First-principles data

Q: What does PBEsol on HSE06 geometries give for Hf-site Ni in monoclinic hafnium dioxide in P2_1/c (Q = 0, S = 1, ~C1) (remark: the ground state is unsure; not a gapped ground state in this method)?
A: The sum of Hf atomic spin populations is -0.01 electrons, the sum of Ni atomic spin populations is 0.92 electrons and the sum of O atomic spin populations is 1.09 electrons.